Calculated properties

binary-encounter-Bethe (BEB) theory on Hartree-Fock orbitals with an ωB97M-V threshold predicts that gaseous Y(OH)(OiPr)2 (name: hydroxodiisopropoxoyttrium) (remark: not checked against measurements) has a Maxwellian electron-impact ionization rate coefficient at Te = 2 eV of 4.9e-16 m³/s, a Maxwellian electron-impact ionization rate coefficient at Te = 3 eV of 4.1e-15 m³/s, a Maxwellian electron-impact ionization rate coefficient at Te = 5 eV of 2.9e-14 m³/s and a Maxwellian electron-impact ionization rate coefficient at Te = 10 eV of 1.6e-13 m³/s.
DD-RSH-CAM predicts that tantalum-site rhenium in LiNbO3-type LiTaO3 (remark: spin-orbit coupling matters here, and is left out; less sure for a partly filled d or f shell; a charge may not be stable) has a (+1/0) thermodynamic transition level above the valence band edge of 3.60 eV, a (+1/0) thermodynamic transition level below the conduction band edge of 2.94 eV, a (0/-1) thermodynamic transition level above the valence band edge of 3.84 eV and a (0/-1) thermodynamic transition level below the conduction band edge of 2.70 eV.